Calculated properties

[PET-OMat-S (machine-learned potential)] hexagonal Ti5Nb (space group P6/mmm) (remark: doubtful: the cell and its end members may not have kept one structure): energy of mixing from Ti and Nb in the P6/mmm structure = 10.68 meV/atom